{"formula": "NiAs₂O₆(112̄0) surface", "sg": "P3̄1m", "case": "9.7 Å film", "xc": "GGA-PBE", "ionization potential (IP) [eV]": 6.94}
{"formula": "Nb(311) surface", "case": "5.5 Å film", "xc": "EAM (force field)", "surface energy σ [J m-2]": 2.25, "lab value": "Nb (Im-3m): mean surface energy = 2.1 J/m² (high temperature, printed temperature unit doubtful)"}
{"formula": "Ge₂Sb₂Te₅(010) surface", "sg": "Cm", "case": "12.0 Å film", "xc": "MACE-MPA-0 (machine-learned potential)", "surface energy σ [J m-2]": 0.07}
{"formula": "α-cristobalite-like CO₂", "xc": "MACE-MPA-0 (machine-learned potential)", "frequency of the highest optical mode at Γ in the computed cell [cm-1]": 1190}
{"formula": "W2Mo", "sg": "Fmmm", "case": "(010) surface, 11.1 Å film", "xc": "GGA-PBE", "remark": "doubtful: it includes the strain energy of another functional's geometry", "surface energy σ [J m-2]": 3.12}
{"formula": "GeSb2Te4", "sg": "R-3m", "case": "(10-11) surface, 3.7 Å film", "xc": "WC", "remark": "doubtful: it includes the strain energy of another functional's geometry", "surface energy σ [J m-2]": 0.46}
{"formula": "WSiC₂", "sg": "P6₃mc", "xc": "PET-OMat-S (machine-learned potential)", "remark": "without LO-TO splitting", "highest-frequency Γ mode without LO–TO splitting [cm-1]": 802}
{"formula": "AlCu(110) surface", "sg": "P4/mmm", "case": "10.3 Å film", "xc": "r²SCAN", "electronic DOS in a window of about ±0.2 eV centered on the Fermi energy [states/eV per atom]": 0.354}
{"formula": "WZ GaAs(112̄0) surface", "case": "6.0 Å film", "xc": "GGA-PBEsol", "mean nearest-neighbour distance [Å]": 2.447, "slab thickness between the outermost nuclei [Å]": 4.458, "shortest interatomic distance [Å]": 2.426}
{"formula": "WC-type MoC", "case": "neutral C interstitial, 36-atom cell", "xc": "GGA-PBE", "electronic DOS in a window of about ±0.4 eV centered on the Fermi energy [states/eV per atom]": 0.218}
{"formula": "WGeSi(100) surface", "sg": "Cmmm", "case": "7.0 Å film", "xc": "r²SCAN", "theoretical band gap [eV]": 0.00}
{"formula": "L10 PtPd(101) surface", "case": "11.2 Å film", "xc": "LDA", "remark": "doubtful: it includes the strain energy of another functional's geometry", "surface energy σ [J m-2]": 2.13}